Simulation summary

| Crystal | Space group | System | Functional | Remark | Result |
|---|---|---|---|---|---|
| low-density non-crystalline InGaZnO4 (mass density 4.75 g/cm³) | - | In atom (with a share of the trapped electrons; neighbours O at 2.10, 2.26, 2.31, 2.42 and 2.53 Å; nearest metal Zn at 2.70 Å; 2.94 Å from the defect) at interstitial H (charge -1; as a hydroxyl; nearest metals Zn at 2.5 Å, In at 2.9 Å, Ga at 3.3 Å, Ga at 3.4 Å and Zn at 3.6 Å) | HSE06 ΔSCF on r2SCAN geometries | not checked against measurements; a learned potential made the glass; it may ionize in a larger cell; metals trap two of the electrons, and in HSE06 such forms are almost never as stable as charge +1; without the cell's charged background, about 0.2 eV higher per unit of positive charge | XPS chemical shift ΔE_b of the In 3d level relative to its mean in the defect-free film -0.79 eV |
| amorphous phase of In-Ga-Zn-O with 1:1:4 cation stoichiometry | - | In atom (neighbours O at 2.11, 2.14, 2.20 and 2.28 Å; H at 1.80 Å; nearest metal Zn at 3.19 Å; 1.76 Å from the defect) at an O vacancy holding one H (charge +1; as H on metal; the missing O was bonded to 1 In, 1 Ga and 1 Zn; nearest metals In at 1.8 Å, Zn at 2.5 Å, Ga at 2.6 Å, In at 3.2 Å and Zn at 3.4 Å) | HSE06 ΔSCF on r2SCAN geometries | not checked against measurements; a learned potential made the glass; without the cell's charged background, about 0.2 eV higher per unit of positive charge | XPS chemical shift ΔE_b of the In 3d level relative to its mean in the defect-free film 0.15 eV |
| amorphous phase of In-Ga-Zn-O with 2:1:2 cation stoichiometry | - | In atom (neighbours O at 2.18, 2.28, 2.34, 2.39, 2.40 and 2.46 Å; H at 1.90 Å; nearest metal Ga at 3.04 Å; 1.9 Å from the defect) at interstitial H (charge -1; as H on metal; nearest metals In at 1.9 Å, In at 2.0 Å, Zn at 3.1 Å, Zn at 3.2 Å and In at 3.3 Å) | r2SCAN ΔSCF | not checked against measurements; a learned potential made the glass; the structure isn't a minimum in HSE06; usually not the lowest form at this charge; without the cell's charged background, about 0.2 eV higher per unit of positive charge | XPS chemical shift ΔE_b of the In 3d level relative to its mean in the defect-free film 0.17 eV |
| amorphous phase of In-Ga-Zn-O with 4:1:1 cation stoichiometry | - | In atom (neighbours O at 2.05, 2.15, 2.17 and 2.30 Å; H at 1.86 Å; nearest metal Zn at 3.42 Å; 1.86 Å from the defect) at an O vacancy holding one H (charge +1; as H on metal; the missing O was bonded to 2 In and 1 Ga; nearest metals In at 2.0 Å, In at 2.2 Å, Ga at 2.9 Å, In at 3.3 Å and In at 3.9 Å) | HSE06 ΔSCF on r2SCAN geometries | not checked against measurements; a learned potential made the glass; includes a lasting rearrangement of the glass; without the cell's charged background, about 0.2 eV higher per unit of positive charge | XPS chemical shift ΔE_b of the In 3d level relative to its mean in the defect-free film -0.04 eV |
| non-crystalline In-Ga oxide of metal composition In:Ga = 1:1 | - | metal with a share of the trapped electrons at interstitial H (charge -1; with two electrons trapped on metals) | HSE06 ΔSCF on r2SCAN geometries | not checked against measurements; a learned potential made the glass; without the cell's charged background, about 0.2 eV higher per unit of positive charge; some sites may ionize in a larger cell; some sites aren't minima in HSE06; most sites include a lasting rearrangement of the glass; most sites are probably less stable than at charge +1 | average In 3d chemical shift at 23 indium sites from the mean indium binding energy in the defect-free film -0.60 eV; In 3d CLS (min. of 23 In sites, site BE minus average In BE in the defect-free film) -1.05 eV; In 3d BE shift vs. the defect-free film's In mean (highest of 23 sites occupied by In) -0.14 eV; In 3d BE shift vs. the defect-free film's In mean (average of the 5 sites with 3 O as bonded neighbors) -0.69 eV; In 3d BE shift vs. the defect-free film's In mean (average of the 9 sites with 4 O as bonded neighbors) -0.57 eV; In 3d BE shift vs. the defect-free film's In mean (average of the 8 sites with 5 O as bonded neighbors) -0.59 eV |
| non-crystalline In-Ga oxide of metal composition In:Ga = 2:1 | - | In atom (neighbours O at 2.06, 2.10, 2.12 and 2.15 Å; H at 1.88 Å; nearest metal Ga at 3.18 Å; 1.88 Å from the defect) at interstitial H (charge -1; as H on metal; nearest metals In at 1.9 Å, In at 1.9 Å, In at 2.8 Å, In at 3.0 Å and In at 3.3 Å) | r2SCAN ΔSCF | not checked against measurements; a learned potential made the glass; usually not the lowest form at this charge; includes a lasting rearrangement of the glass; without the cell's charged background, about 0.2 eV higher per unit of positive charge | XPS chemical shift ΔE_b of the In 3d level relative to its mean in the defect-free film -0.16 eV |
| amorphous phase of In-Ga-Zn-O with 5:1:6 cation stoichiometry | - | In atom (neighbours O at 2.13, 2.18, 2.19, 2.21 and 2.34 Å; H at 2.01 Å; nearest metal Zn at 3.12 Å; 2.01 Å from the defect) at an O vacancy holding two H (charge 0; as two H on metals; the missing O was bonded to 3 In; nearest metals In at 2.0 Å, In at 2.4 Å, In at 2.5 Å, In at 2.6 Å and In at 3.1 Å) | HSE06 ΔSCF on r2SCAN geometries | not checked against measurements; a learned potential made the glass; includes a lasting rearrangement of the glass | XPS chemical shift ΔE_b of the In 3d level relative to its mean in the defect-free film -0.19 eV |
| amorphous phase of In-Ga-Zn-O with 2:2:1 cation stoichiometry | - | In atom (with a share of the trapped electrons; neighbours O at 2.18, 2.19, 2.22, 2.25 and 2.32 Å; nearest metal In at 2.86 Å; 4.14 Å from the defect) at interstitial H (charge -1; as a hydroxyl; nearest metals Ga at 2.3 Å, In at 2.4 Å, In at 2.4 Å, Zn at 2.5 Å and Ga at 2.5 Å) | HSE06 ΔSCF on r2SCAN geometries | not checked against measurements; a learned potential made the glass; it may ionize in a larger cell; metals trap two of the electrons, and in HSE06 such forms are almost never as stable as charge +1; without the cell's charged background, about 0.2 eV higher per unit of positive charge | XPS chemical shift ΔE_b of the In 3d level relative to its mean in the defect-free film -0.82 eV |
| amorphous In-Ga-Zn oxide (In:Ga:Zn = 1:1:2) | - | In atom (neighbours O at 2.05, 2.07, 2.17, 2.20 and 2.22 Å; nearest metal Zn at 2.92 Å; 2.39 Å from the defect) at an O vacancy (charge +2; the missing O was bonded to 1 In and 3 Zn; nearest metals Zn at 2.0 Å, Zn at 2.0 Å, Zn at 2.3 Å, In at 2.4 Å and In at 3.3 Å) | r2SCAN ΔSCF | not checked against measurements; a learned potential made the glass; includes a lasting rearrangement of the glass; without the cell's charged background, about 0.2 eV higher per unit of positive charge | XPS chemical shift ΔE_b of the In 3d level relative to its mean in the defect-free film 0.45 eV |
| zinc-blende indium phosphide | - | complex of a vacancy on the phosphorus sublattice and hydrogen at an interstitial site, charge +2, atom: In with 1 H at 1.86 Å and 3 P at 2.56 Å, 1.9 Å from the defect | PBEsol ΔSCF on r2SCAN geometries | such values missed their lab check, which had only other elements; one k-point can split like atoms by about 0.3 eV | change in indium 3d binding energy from its perfect-crystal value 0.49 eV |
| amorphous Al2O3 on amorphous In3GaZn2O8 | - | In atom (bonded to 5 O at 2.10 to 2.25 Å; 0.7 Å into the amorphous In3GaZn2O8 from the interface) in a stack | r2SCAN ΔSCF on HSE06 geometries | atoms' shifts narrowly missed their lab check; one small model of the interface | ΔBE(In 3d) vs. the amorphous In3GaZn2O8 interior mean 0.64 eV |
| bixbyite In2O3 | Ia-3 | Hg on In's site, charge -1, on the In site with 6 O at 2.13 to 2.23 Å, atom: In with 6 O at 2.12 to 2.21 Å, 3.4 Å from the defect | PBEsol ΔSCF on r2SCAN geometries | such values missed their lab check, which had only other elements | In 3d BE shift referenced to the same crystallographic site in the pristine host -0.42 eV; In 3d core-level shift with respect to the site-averaged pristine bulk value -0.45 eV |
| amorphous phase of In-Ga-Zn-O with 2:1:1 cation stoichiometry | - | nearest metal to an H on metal at an O vacancy holding two H (charge 0) | HSE06 ΔSCF on r2SCAN geometries | not checked against measurements; a learned potential made the glass; some sites include a lasting rearrangement of the glass | In 3d BE shift vs. the defect-free film's In mean (highest of 5 sites occupied by In) 0.68 eV; site-to-site variation (1σ) in the In 3d core-level shift across the 5 sites where the atom in question is In 0.22 eV |
| amorphous In-Ga-Zn oxide (In:Ga:Zn = 5:1:3) | - | In atom (with a share of the trapped electrons; neighbours O at 2.07, 2.18, 2.29 and 2.46 Å; nearest metal In at 2.87 Å; 3.53 Å from the defect) at interstitial H (charge -1; as a hydroxyl; nearest metals Zn at 2.6 Å, In at 2.8 Å, In at 2.9 Å, In at 3.1 Å and In at 3.1 Å) | r2SCAN ΔSCF | not checked against measurements; a learned potential made the glass; metals trap two of the electrons, and in HSE06 such forms are almost never as stable as charge +1; includes a lasting rearrangement of the glass; without the cell's charged background, about 0.2 eV higher per unit of positive charge | XPS chemical shift ΔE_b of the In 3d level relative to its mean in the defect-free film -0.11 eV |
| amorphous In-Ga oxide (In:Ga = 1:5) | - | metal with a share of the trapped electrons at an O vacancy (charge 0) | HSE06 ΔSCF on r2SCAN geometries | not checked against measurements; a learned potential made the glass | average In 3d chemical shift at 4 indium sites from the mean indium binding energy in the defect-free film -0.46 eV; In 3d CLS (min. of 4 In sites, site BE minus average In BE in the defect-free film) -0.75 eV; In 3d BE shift vs. the defect-free film's In mean (highest of 4 sites occupied by In) -0.10 eV; site-to-site variation (1σ) in the In 3d core-level shift across the 4 sites where the atom in question is In 0.27 eV |
| non-crystalline In-Ga oxide of metal composition In:Ga = 1:2 | - | In atom (with a share of the trapped electrons; neighbours O at 2.32, 2.33, 2.38, 2.43 and 2.61 Å; nearest metal In at 3.11 Å; 3.54 Å from the defect) at interstitial H (charge -1; as a hydroxyl; nearest metals Ga at 2.5 Å, In at 2.6 Å, Ga at 2.7 Å, In at 2.7 Å and In at 3.5 Å) | LAK ΔSCF on r2SCAN geometries | not checked against measurements; a learned potential made the glass; metals trap two of the electrons, and in HSE06 such forms are almost never as stable as charge +1; includes a lasting rearrangement of the glass; without the cell's charged background, about 0.2 eV higher per unit of positive charge | XPS chemical shift ΔE_b of the In 3d level relative to its mean in the defect-free film -0.28 eV |
| non-crystalline In-Zn oxide of metal composition In:Zn = 5:1 | - | In atom (neighbours O at 2.07, 2.10, 2.11, 2.23 and 2.36 Å; nearest metal In at 3.10 Å; 1.95 Å from the defect) at an O vacancy (charge +2; the missing O was bonded to 2 In and 1 Zn; nearest metals In at 1.9 Å, Zn at 2.0 Å, In at 2.2 Å, In at 3.0 Å and In at 3.2 Å) | HSE06 ΔSCF on r2SCAN geometries | not checked against measurements; a learned potential made the glass; the structure isn't a minimum in HSE06; without the cell's charged background, about 0.2 eV higher per unit of positive charge | XPS chemical shift ΔE_b of the In 3d level relative to its mean in the defect-free film 0.25 eV |
| amorphous In-Ga-Zn oxide (In:Ga:Zn = 1:4:1) | - | metal with a share of the trapped electrons at an O vacancy holding one H (charge -1; with two electrons trapped on metals) | HSE06 ΔSCF on r2SCAN geometries | not checked against measurements; a learned potential made the glass; without the cell's charged background, about 0.2 eV higher per unit of positive charge; some sites include a lasting rearrangement of the glass; most sites are probably less stable than at charge +1 | average In 3d chemical shift at 4 indium sites from the mean indium binding energy in the defect-free film -0.43 eV; In 3d CLS (min. of 4 In sites, site BE minus average In BE in the defect-free film) -0.86 eV; In 3d BE shift vs. the defect-free film's In mean (highest of 4 sites occupied by In) 0.08 eV |
| CuAu-I ordered In0.5Ga0.5As | P-4m2 | arsenic–gallium divacancy, In and Ga in alternate (001) planes (the real alloy is mostly random), charge -2, atom: In with 3 As at 2.69 to 2.76 Å and 1 In at 3.02 Å, 2.1 Å from the defect | PBEsol ΔSCF on r2SCAN geometries | such values missed their lab check, which had only other elements; one k-point can split like atoms by about 0.3 eV | change in indium 3d binding energy from its perfect-crystal value -0.40 eV |
| amorphous HfO2 on amorphous InGaZn4O7 | - | In atom (bonded to 5 O at 2.07 to 2.29 Å; 4.8 Å into the amorphous InGaZn4O7 from the interface) in a stack | PBEsol ΔSCF on HSE06 geometries | atoms' shifts narrowly missed their lab check; one small model of the interface | ΔBE(In 3d) vs. the amorphous InGaZn4O7 interior mean 0.18 eV; In 3d XPS shift (initial-state part, referenced to the average peak position inside the amorphous InGaZn4O7 film) 0.21 eV; final-state part of the In 3d CLS (vs. a-InGaZn4O7 interior mean) -0.03 eV |
| amorphous phase of In-Ga-Zn-O with 3:2:1 cation stoichiometry | - | In atom (with a share of the trapped electrons; neighbours O at 2.13, 2.17 and 2.18 Å; nearest metal In at 2.87 Å; 2.81 Å from the defect) at interstitial H (charge -1; as a hydroxyl; nearest metals Zn at 2.5 Å, Ga at 2.5 Å, In at 2.7 Å, In at 2.8 Å and Ga at 3.0 Å) | r2SCAN ΔSCF | not checked against measurements; a learned potential made the glass; metals trap two of the electrons, and in HSE06 such forms are almost never as stable as charge +1; without the cell's charged background, about 0.2 eV higher per unit of positive charge | XPS chemical shift ΔE_b of the In 3d level relative to its mean in the defect-free film -0.06 eV |
| amorphous In-Ga oxide (In:Ga = 3:1) | - | In atom (neighbours O at 2.13, 2.16, 2.17, 2.19 and 2.34 Å; H at 1.89 Å; nearest metal Ga at 3.24 Å; 1.89 Å from the defect) at interstitial H (charge -1; as H on metal; nearest metals In at 1.9 Å, In at 2.0 Å, Ga at 2.8 Å, Ga at 3.2 Å and In at 3.4 Å) | LAK ΔSCF on r2SCAN geometries | not checked against measurements; a learned potential made the glass; usually not the lowest form at this charge; without the cell's charged background, about 0.2 eV higher per unit of positive charge | XPS chemical shift ΔE_b of the In 3d level relative to its mean in the defect-free film -0.56 eV |
| diamond cubic silicon | - | complex of a substitutional indium impurity and a substitutional nitrogen impurity, charge 0, atom: In with 1 N at 2.51 Å and 3 Si at 2.55 Å, part of the defect | PBEsol ΔSCF on r2SCAN geometries | such values missed their lab check, which had only other elements; one k-point can split like atoms by about 0.3 eV | In 3d core-level shift with respect to In_Si in the -1 charge state 0.98 eV |
| amorphous Al2O3 on bixbyite In2O3(001) | - | In atom (bonded to 6 O at 2.13 to 2.22 Å; 6.2 Å into the bixbyite In2O3 from the interface) in a stack | HSE06 ΔSCF | atoms' shifts narrowly missed their lab check; one small model of the interface | core-level In 3d binding-energy shift (relative to the mean line inside the bixbyite In2O3) 0.00 eV |
| amorphous phase of In-Ga-Zn-O with 2:1:3 cation stoichiometry | - | metal atom (of those within 4 Å) whose 1s level changes most at an O vacancy (charge +2) | HSE06 ΔSCF on r2SCAN geometries | not checked against measurements; a learned potential made the glass; without the cell's charged background, about 0.2 eV higher per unit of positive charge | average In 3d chemical shift at 4 indium sites from the mean indium binding energy in the defect-free film 0.13 eV; In 3d CLS (min. of 4 In sites, site BE minus average In BE in the defect-free film) -0.06 eV; In 3d BE shift vs. the defect-free film's In mean (highest of 4 sites occupied by In) 0.55 eV |
| amorphous phase of In-Ga-Zn-O with 1:2:1 cation stoichiometry | - | In atom (with a share of the trapped electrons; neighbours O at 2.10, 2.17, 2.38 and 2.42 Å; nearest metal In at 2.81 Å; 3.99 Å from the defect) at interstitial H (charge -1; as a hydroxyl; nearest metals Zn at 2.3 Å, Zn at 2.4 Å, Ga at 2.5 Å, In at 2.7 Å and In at 3.0 Å) | r2SCAN ΔSCF | not checked against measurements; a learned potential made the glass; metals trap two of the electrons, and in HSE06 such forms are almost never as stable as charge +1; without the cell's charged background, about 0.2 eV higher per unit of positive charge | XPS chemical shift ΔE_b of the In 3d level relative to its mean in the defect-free film -0.45 eV |
| non-crystalline In-Zn oxide of metal composition In:Zn = 1:1 | - | random atom, no defects | HSE06 ΔSCF on r2SCAN geometries | not checked against measurements; a learned potential made the glass | avg. ΔBE(In 3d) (8 sites, vs. mean In BE of the defect-free film) 0.18 eV; In 3d BE shift vs. the defect-free film's In mean (lowest of 8 sites) -0.26 eV; In 3d core-level binding energy shift relative to the In average in the defect-free film (maximum over 8 sites) 0.63 eV; site-to-site variation (1σ) in the In 3d core-level shift across 8 sites 0.32 eV; In 3d BE shift vs. the defect-free film's In mean (average of the 3 sites with 5 O as bonded neighbors) 0.14 eV; In 3d BE shift vs. the defect-free film's In mean (average of the 5 sites with 6 O as bonded neighbors) 0.20 eV |
| amorphous phase of In-Ga-Zn-O with 10:1:1 cation stoichiometry | - | In atom (neighbours O at 2.01, 2.09, 2.09, 2.41 and 2.41 Å; nearest metal In at 3.14 Å; 2.48 Å from the defect) at an O vacancy (charge +2; the missing O was bonded to 2 In, 1 Ga and 1 Zn; nearest metals Zn at 1.9 Å, In at 2.3 Å, In at 2.5 Å, Ga at 2.5 Å and Ga at 3.6 Å) | r2SCAN ΔSCF | not checked against measurements; a learned potential made the glass; without the cell's charged background, about 0.2 eV higher per unit of positive charge | XPS chemical shift ΔE_b of the In 3d level relative to its mean in the defect-free film 0.56 eV |